Calculated properties

A Si-on-As substitution in Ni₅GaAs in #123 (1 out of 4) was studied in r2SCAN, where its DOS within ~0.4 eV of EF equals 0.601 states/eV per atom.
The neutral W vacancy (site 1 of 2) in Zr₃W₃N₄ in #5 (30 atoms per supercell) was studied in r2SCAN, where its DOS within ~0.4 eV of EF equals 0.352 states/eV per atom.
A 2D sheet of 2H-CdI₂ (1-layer) was studied in PBE0@PBE, where its conduction band minimum below the vacuum level equals 3.21 eV.
Ti₃MoCu₂ in #123 was studied in EAM (force field) (remark: doubtful: it relaxed to a cell whose proportions differ from the given one's by over 8%), where its G_VRH equals 52.72 GPa, its Hill Young's modulus EH equals 139.0 GPa, its c11 equals 168.7 GPa, its c12 equals 108.0 GPa, its c13 equals 109.7 GPa and its c33 equals 153.6 GPa.
Ca₂Zn₇Ga in #115 was studied in LDA, where its DOS within ~0.4 eV of EF equals 0.424 states/eV per atom.
Fe₃Co₅ in #156 was studied in PET-OMat-S (machine-learned potential), where its bulk modulus B0 equals 105 GPa.
Within HSE06, CsKZn₂As₂(112̄0) surface in #164 (10.5 Å thick layer) is found to have a calculated minimum direct band gap of 1.557 eV.
A neutral Rh interstitial in La₃Rh₂Pt₇ in #12 (36 atoms per supercell) was studied in r2SCAN, where its DOS within ~0.4 eV of EF equals 0.639 states/eV per atom.
Ni4TiSi3 in Cmm2 was studied in PBEsol, where its DOS within ~0.4 eV of EF equals 0.502 states/eV per atom.
Within r²SCAN+rVV10, a Ni-on-Ga substitution in GaS in #166 (1 out of 14) is found to have a length of lattice vector a of 3.603 Å, a c-axis length of 22.85 Å, an average nearest-neighbor distance at the 4-coordinate dopant site of 2.231 Å and an atomic volume change ΔΩ/Ω0 of -0.934 %.
Within r2SCAN, YNi₂Zn in #51 is found to have a DOS within ~0.2 eV of EF of 0.676 states/eV per atom.
Within PBEsol, a (112̄0) slab of Y₂PtTe (ca. 10 Å thick, in the ordered crystal's own setting) is found to have a DOS within ~0.2 eV of EF of 0.561 states/eV per atom.
LaRuFeSi₂(100) surface in #119 (6.2 Å thick layer) was studied in vdW-DF-cx, where its magnetic moment per atom equals 0.29 μB/atom.
A W-on-Ta substitution (site 2 of 2) in HfZrTa₂Se₈ in #8 (1 out of 4) was studied in r²SCAN-L, where its DOS within ~0.4 eV of EF equals 0.366 states/eV per atom.
SrB₂C₂ in #140 was studied in WC (remark: doubtful: it includes the strain energy of another functional's geometry), where its ΔHf equals -0.33 eV atom⁻¹.
Within LDA, RbMgSb in P4/nmm is found to have a calculated band gap of 1.01 eV.
Within r2SCAN, MgCu₂In₂S₅(010) surface in #8 (7.9 Å thick layer) is found to have a mean nearest-neighbour distance of 2.325 Å, a film thickness (nucleus to nucleus) of 6.582 Å and a min. internuclear distance of 2.223 Å.
Within rMS-RPBEl, V₂CS in #166 is found to have a DOS within ~0.4 eV of EF of 0.659 states/eV per atom.
Within r²SCAN+SOC, CaGa₃Al in #107 (remark: doubtful: it includes the strain energy of another functional's geometry) is found to have a ΔHf of -0.37 eV atom⁻¹.
Within r2SCAN, a Pb-on-In substitution in thortveitite-type In₂Si₂O₇ (1 out of 6) is found to have a length of lattice vector a of 6.722 Å, a unit-cell parameter b of 8.694 Å, a c-axis length of 4.708 Å, an average nearest-neighbor distance at the 6-coordinate dopant site of 2.363 Å and an atomic volume change ΔΩ/Ω0 of 1.864 %.
The (100) surface of CuBiO3 in Pnma (13.2 Å film) was studied in HISS, where its work function Φ equals 5.22 eV.
A Ru-on-Zn substitution in Ba₂ZnO₃ in #15 (1 out of 4) was studied in PBEsol (remark: doubtful: a missing or small moment may come from starting with too little spin, or none), where its total magnetic moment per cell equals 2 Bohr magnetons and its largest local magnetic moment (spin contribution) equals 1.083 Bohr magnetons.
Within r2SCAN, a W-on-Ti substitution (10-fold site) in Ti₃Cu₄ in #139 (1 out of 15) is found to have a DOS within ~0.4 eV of EF of 0.471 states/eV per atom, a spin polarization near EF of 0.89 % and a largest local magnetic moment (spin contribution) of 0.272 Bohr magnetons.
Au substituting for Ag in AgCuCdGeSe4 in I-4 (1 in 4) was studied in vdW-DF (remark: doubtful: it includes the strain energy of another functional's geometry), where its ΔE_sub equals 0.67 eV.